Calculated properties

## Ba₂LaTaO₆ (space group Pmm2, No. 25)
GGA-PBE results
remark: doubtful: it includes the strain energy of another functional's geometry
formation energy per atom: -3.0 eV/atom